Simulation summary

tetragonal ScGaP2O8 (P-4, No. 81) (+1% (001) biaxial strain) was studied in DFT (r2SCAN), where its volume per atom equals 17 Å^3/atom.